SrAg2Zn (space group R-3m), (11-20) surface, 9.1 Å film; DFT-HSE06 (remark: doubtful: it includes the strain energy of another functional's geometry); surface energy per unit area 0.69 J m-2
tetragonal Mg-La-Al compound Mg₄La₅Al (space group P4/mmm, tetragonal); DFT-PBEsol; density of states N(E) averaged over approximately E_F ± 0.4 eV 0.955 states/eV per atom
Pd6Zn2B, (111) film, about 9 Å thick (on the ordered crystal's own axes), with Ni for the outermost Pd; DFT-HSE06; calculated bandgap 0.00 eV
orthorhombic barium gold gallium silicide (BaAu₂GaSi) (space group Cmme, orthorhombic), palladium dopant on a gold site (4-fold site), on 1 of 12 sublattice sites; DFT-r2SCAN; density of states N(E) averaged over approximately E_F ± 0.4 eV 0.484 states/eV per atom
Ga3Al2Sb5 (space group C2), (100) surface, 14.5 Å film; DFT-PBEsol; surface energy per unit area 0.73 J m-2
orthorhombic Au-Ag-In-Sn compound Au₅Ag₃In₆Sn₂ (space group Pmm2, orthorhombic), neutral gold on the indium site (site 4 of 4), 32-atom simulation cell; DFT-PBEsol; density of states N(E) averaged over approximately E_F ± 0.4 eV 0.331 states/eV per atom
monoclinic Ga₅NPAs₃ (space group Cm, monoclinic), (010) facet, 5.7 Å slab; DFT-PBEsol; ionisation energy 5.34 eV
BaAgZn2 (space group R3m), (11-20) surface, 11.2 Å film; HISS (remark: doubtful: it includes the strain energy of another functional's geometry); surface energy per unit area 0.68 J m-2
tetragonal barium gold silver germanide (BaAuAgGe₂) (space group I4̄m2, tetragonal), (100) facet, 4.6 Å slab; DFT-r2SCAN; WF 3.17 eV
tetragonal yttrium scandium indium nitride (YScInN₃) (space group P4/nmm, tetragonal), (001) facet, 13.9 Å slab; r2SCAN+rVV10; electron affinity χ 2.61 eV
tetragonal cesium strontium cadmium arsenide (Cs₂SrCdAs₂) (space group P4̄m2, tetragonal); DFT-HSE06; calculated maximum bandgap in the neighbourhood of the Fermi energy 1.225 eV; calculated ε(lowest unoccupied) − ε(highest occupied) 1.225 eV
orthorhombic Sc₃SeS₂ (space group Immm, orthorhombic), (001) facet, 11.1 Å slab; DFT-HSE06; density of states N(E) averaged over approximately E_F ± 0.2 eV 0.395 states/eV per atom
Nb-W compound Nb₂W, (001) thin film, ~10 Å thick, outermost Nb replaced by Mo; DFT-HSE06; calculated bandgap 0.00 eV
tetragonal hafnium telluride (Hf₅Te₄) (space group I4/m, tetragonal), tin dopant on a hafnium site (13-fold site), on 1 of 15 sublattice sites; optB88-vdW; density of states N(E) averaged over approximately E_F ± 0.4 eV 0.543 states/eV per atom
vanadium selenide (VSe₂), 2D sheet; r2SCAN+rVV10; ionisation energy 5.96 eV
cubic Cs₂GeBr₆ (space group Fm3̄m, cubic), (110) facet, 11.3 Å slab; DFT-HSE06; electron affinity χ 4.86 eV
monoclinic Pt-Cu compound Pt₃Cu₇ (space group C2/m, monoclinic), (010) facet, 5.6 Å slab; DFT-PBEsol; WF 5.16 eV
tetragonal SnGeSi (space group I4̄m2, tetragonal); WC; calculated ε(lowest unoccupied) − ε(highest occupied) 0.148 eV
BaCa2Br6 (space group P-31m), (11-20) surface, 7.4 Å film; DFT-PBEsol; surface energy per unit area 0.21 J m-2
Mg-Mn-Ga compound Mg₆MnGa₂, (101̄0) thin film, film thickness ~14 Å, plane indexed on the ordered lattice; DFT (LDA) (remark: not the ground state); magnetic moment 0.38 Bohr magnetons per atom
barium strontium fluoride (BaSrF₂), (112̄0) thin film, thickness ≈ 9 Å, indices referred to the ordered cell, Ra substituted for the outermost Ba; DFT-PBEsol; average nearest-neighbour interatomic distance 2.427 Å; distance between the outermost atomic planes 6.629 Å; distance from a substituent to the closest unsubstituted atom of the slab 2.619 Å
γ-Nb₄N₃, manganese dopant on a niobium site (5-fold site), on 1 of 20 sublattice sites; SevenNet-0 (machine-learned potential); substitutional energy 1.45 eV
monoclinic tungsten nitride (W₂N₃) (space group Cm, monoclinic), neutral native tungsten interstitial, 30-atom simulation cell; vdW-DF-cx (remark: doubtful: the average over energy may be far from the value at the Fermi level itself, and can even change the other way); density of states N(E) averaged over approximately E_F ± 0.4 eV 0.235 states/eV per atom
EuCa2Sn4 (space group Immm); DFT-PBEsol; volume per atom 29.6 Å3/atom
tetragonal Sc₂Ir₅B₂Si (space group P4/mbm, tetragonal), neutral scandium on the iridium site (4-fold site), vs. pure elements, 40 atoms/cell; DFT-HSE06 (remark: doubtful: it includes the strain energy of another functional's geometry); defect formation enthalpy ΔH_f 1.91 eV
tetragonal barium tin phosphide (Ba₄SnP) (space group P4/mmm, tetragonal), (101) facet, 9.1 Å slab; r2SCAN+SOC; WF 1.63 eV
glaserite-type Rb₃NaRu₂O₈, neutral native rubidium interstitial, 28-atom simulation cell; DFT (LDA); net magnetic moment of the simulation cell (spin only) 7 μ_B; largest on-site spin moment 0.698 μ_B
trigonal Cd₅ZnSe₂Te₄ (space group P3m1, trigonal), neutral cadmium on the zinc site, 48-atom simulation cell; DD-RSH-CAM; calculated maximum bandgap in the neighbourhood of the Fermi energy 1.416 eV; calculated ε(lowest unoccupied) − ε(highest occupied) 1.416 eV
cubic Sc-Pd compound Sc₂Pd (space group Fd3̄m, cubic), silver dopant on a palladium site, on 1 of 8 sublattice sites; DFT (LDA) (remark: doubtful: it includes the strain energy of another functional's geometry); substitutional energy 1.40 eV
rhombohedral Pd-Ni compound PdNi₃ (space group R3̄m, rhombohedral); PBEsol+SOC; density of states N(E) averaged over approximately E_F ± 0.2 eV 1.648 states/eV per atom; largest on-site spin moment 0.681 μ_B; magnitude of the largest atomic orbital magnetic moment 0.056 μ_B
monoclinic CsH₂N (space group P2₁/m, monoclinic), (010) facet, 10.4 Å slab; DFT-HSE06; surface energy per unit area 0.12 J m-2
hexagonal lanthanum nickel aluminum sulfide (La₃NiAlS₇) (space group P6₃, hexagonal); DFT-HSE06 (remark: not the ground state); calculated maximum bandgap in the neighbourhood of the Fermi energy 2.655 eV; calculated ε(lowest unoccupied) − ε(highest occupied) 2.655 eV; largest on-site spin moment 1.511 μ_B